Computed values

compound, symmetry, method, result, measured
AsBa2In2P3Sr, Cm, MACE-MPA-0+D3(BJ) (machine-learned potential), "G_H 22.45 GPa; Hill Young's modulus E_H 57.80 GPa; max. Γ phonon freq. (computed cell) 290.4 cm^-1; enthalpy of mixing ΔH_mix from the C2/m end members Ba2SrIn2As4 and Ba2SrIn2P4 6.849 meV atom⁻¹; Poisson's ratio (Hill) 0.287; speed of sound (longitudinal, polycrystalline) 3.889 km/s", -
AuMn2Zr3, P4/mmm, SevenNet-l3i5 (machine-learned potential), G_H 17.30 GPa; Hill Young's modulus E_H 49.69 GPa; single-crystal elastic constant C11 179.2 GPa; single-crystal elastic constant C12 100.5 GPa; single-crystal elastic constant C13 110.8 GPa; single-crystal elastic constant C33 170.4 GPa, -
MoSiTi, Pnma, PET-OMAD-S (machine-learned potential), "G_H 106.0 GPa; Hill Young's modulus E_H 266.0 GPa; Poisson's ratio (Hill) 0.254; speed of sound (longitudinal, polycrystalline) 7.094 km/s; polycrystalline shear wave velocity 4.072 km/s; θ_D from elastic constants 547.5 K", -
Cl2KRb, Fm-3m, PET-OMAD-S+D3(BJ) (machine-learned potential), G_H 14.20 GPa; Hill Young's modulus E_H 35.73 GPa; single-crystal elastic constant C11 51.82 GPa; single-crystal elastic constant C12 10.97 GPa; single-crystal elastic constant C44 11.10 GPa; Poisson's ratio (Hill) 0.258, "K0.5Rb0.5Cl (alloy, rock salt, Fm-3m): shear modulus 8.34 GPa (300 K, Hill average from single-crystal constants, resonance), Poisson's ratio 0.288 (300 K, Hill average from single-crystal constants, resonance)"
IrNi7Pt4, P-3m1, MACE-MPA-0 (machine-learned potential), G_H 97.44 GPa; Hill Young's modulus E_H 256.3 GPa; single-crystal elastic constant C11 395.3 GPa; single-crystal elastic constant C12 179.7 GPa; single-crystal elastic constant C13 144.6 GPa; single-crystal elastic constant C33 361.3 GPa, -
AgAuPd16, C2/m, EAM (force field), "G_H 45.57 GPa; Hill Young's modulus E_H 126.4 GPa; max. Γ phonon freq. (computed cell) 208.6 cm^-1; enthalpy of mixing ΔH_mix from the I4/mmm end members Pd8Au and Pd8Ag -0.745 meV atom⁻¹; Poisson's ratio (Hill) 0.387; speed of sound (longitudinal, polycrystalline) 4.460 km/s", -
AgBr5ClCs2Cu, I4mm, SevenNet-l3i5 (machine-learned potential), "G_H 6.16 GPa; Hill Young's modulus E_H 16.07 GPa; max. Γ phonon freq. (computed cell) 261.4 cm^-1; enthalpy of mixing ΔH_mix from the I4/mmm end members Cs2AgCuBr6 and Cs2AgCuCl6 0.628 meV atom⁻¹; Poisson's ratio (Hill) 0.303; speed of sound (longitudinal, polycrystalline) 2.241 km/s", -
Ir2Pd3, R-3m, SevenNet-l3i5 (machine-learned potential), G_H 66.15 GPa; Hill Young's modulus E_H 179.9 GPa; single-crystal elastic constant C11 337.3 GPa; single-crystal elastic constant C12 168.4 GPa; single-crystal elastic constant C13 146.2 GPa; single-crystal elastic constant C33 330.1 GPa, -